Calculated properties

We ran DFT (PBEsol) on Cr4 In1 [I4/m, #87] and found that its bulk modulus is 214 GPa.